First-principles data

* diffusion of the pair of substitutional O and a vacancy on N sites along the Σ13 (510)[001] symmetric tilt grain boundary in rock-salt TiN: r²SCAN (remark: not checked against measurements) defect segregation energy with respect to bulk TiN (negative = bound) -0.51 eV